tetragonal In4Cl3Br (P4/mmm, no. 123), with the lattice vectors of Ag4Cl3Br / DFT (PBEsol) / density of states within about 0.2 eV of the Fermi energy: 0.121 states/eV per atom
orthorhombic tantalum niobium carbide Ta2Nb3C5 (Immm, no. 71), under uniaxial strain of +0.75% in the [100] direction / DFT (PBE) / density of states within about 0.2 eV of the Fermi energy: 0.350 states/eV per atom
vanadium ditelluride, nanosheet / DFT (PBEsol) (remark: doubtful) / density of states within about 0.2 eV of the Fermi energy: 0.715 states/eV per atom / maximum atom-resolved spin moment: 0.524 μB
orthorhombic zirconium molybdenum nitride ZrMo2N3 (Immm, no. 71) / WC / density of states within about 0.2 eV of the Fermi energy: 0.646 states/eV per atom
alpha-WB (I41/amd), -1% biaxial strain in the (001) plane / DFT (PBEsol) / density of states within about 0.2 eV of the Fermi energy: 0.297 states/eV per atom
monoclinic Ir2Ni2SiGe3 (Pm, no. 6), +3% equibiaxial strain in (001), other strain components zero / DFT (PBEsol) / density of states within about 0.2 eV of the Fermi energy: 0.318 states/eV per atom / elastic strain energy: 30.29 meV/atom / mean biaxial stress (tension positive): 10.93 GPa
trigonal tantalum tungsten molybdenum sulfide TaWMoS6 (P3m1, no. 156), +1.5% equibiaxial strain in (0001), other strain components zero / r2SCAN+D3(BJ) / density of states within about 0.2 eV of the Fermi energy: 0.261 states/eV per atom / elastic strain energy: 7.585 meV/atom / mean biaxial stress (tension positive): 4.255 GPa
monoclinic CoNi3GeSi3 (Pm, no. 6), with the lattice vectors of PdNi3GeSi3 / DFT (PBEsol) / density of states within about 0.2 eV of the Fermi energy: 0.320 states/eV per atom
tetragonal PbSiGe2 (P-4m2, no. 115), under biaxial strain of -0.5% in the (001) plane / r2SCAN meta-GGA / density of states within about 0.2 eV of the Fermi energy: 0.060 states/eV per atom / elastic strain energy: 0.492 meV/atom / mean biaxial stress (tension positive): -0.522 GPa
cubic Ag-Bi compound Ag3Bi (Pm-3m, no. 221) / BLYP / density of states within about 0.2 eV of the Fermi energy: 0.332 states/eV per atom / mean carrier speed at the Fermi energy: 10.12 10⁵ m/s
rhombohedral lead tin arsenide PbSnAs2 (R3m, no. 160) / DFT (PBE) / density of states within about 0.2 eV of the Fermi energy: 0.485 states/eV per atom / mean carrier speed at the Fermi energy: 6.912 10⁵ m/s
monoclinic hafnium zirconium nickel silicide HfZrNi2Si4 (Pm, no. 6), +1.5% equibiaxial strain in (001), other strain components zero / DFT (PBEsol) / density of states within about 0.2 eV of the Fermi energy: 0.301 states/eV per atom / elastic strain energy: 6.931 meV/atom / mean biaxial stress (tension positive): 5.413 GPa
rock-salt ScS (Fm-3m) / DFT (PBE) / density of states within about 0.2 eV of the Fermi energy: 0.541 states/eV per atom / mean carrier speed at the Fermi energy: 7.139 10⁵ m/s
trigonal NbWS2Se2 (P3m1, no. 156), under biaxial strain of +3% in the (0001) plane / PBE+D3(BJ) / density of states within about 0.2 eV of the Fermi energy: 0.498 states/eV per atom / elastic strain energy: 23.99 meV/atom / mean biaxial stress (tension positive): 6.453 GPa
tetragonal Ni-Cu compound NiCu5 (P4/mmm, no. 123), under uniaxial strain of +1% in the [100] direction / r2SCAN meta-GGA / density of states within about 0.2 eV of the Fermi energy: 0.427 states/eV per atom
aluminum antimonide, nanosheet / DFT-LDA / density of states within about 0.2 eV of the Fermi energy: 0.448 states/eV per atom
rhombohedral Co-Ni-Cu compound Co3NiCu (R3m, no. 160), uniaxially strained by +1.6% along [0001], zero transverse strain / DFT (PBEsol) / density of states within about 0.2 eV of the Fermi energy: 0.910 states/eV per atom / near-EF spin polarization: -65.30 % / maximum atom-resolved spin moment: 1.717 μB / elastic strain energy: 2.507 meV/atom
ZrNiAl-type LaPtSn / DFT-LDA / density of states within about 0.2 eV of the Fermi energy: 0.298 states/eV per atom
orthorhombic Ga2AsSb (Pmm2, no. 25), with the lattice vectors of Al2AsSb / DFT (PBEsol) / density of states within about 0.2 eV of the Fermi energy: 0.373 states/eV per atom
orthorhombic La-Pd compound LaPd (Cmcm, no. 63) / r2SCAN meta-GGA / density of states within about 0.2 eV of the Fermi energy: 0.744 states/eV per atom / mean carrier speed at the Fermi energy: 5.121 10⁵ m/s / melting temperature Tm: 1275 K
orthorhombic molybdenum niobium oxide MoNbO4 (Cmmm, no. 65) / DFT (PBEsol) / density of states within about 0.2 eV of the Fermi energy: 0.589 states/eV per atom
rhombohedral zirconium titanium nitride ZrTiN2 (R-3m, no. 166), under biaxial strain of -1% in the (0001) plane / DFT-LDA / density of states within about 0.2 eV of the Fermi energy: 0.370 states/eV per atom / elastic strain energy: 3.201 meV/atom / mean biaxial stress (tension positive): -4.913 GPa
orthorhombic tungsten titanium silicide WTiSi2 (Pmc21, no. 26), under uniaxial strain of -0.75% in the [010] direction / r2SCAN meta-GGA / density of states within about 0.2 eV of the Fermi energy: 0.659 states/eV per atom / elastic strain energy: 1.012 meV/atom / σ (uniaxial, tension positive): -2.833 GPa
CdMg2Bi2 (P-3m1) / DFT (PBE) / density of states within about 0.2 eV of the Fermi energy: 0.285 states/eV per atom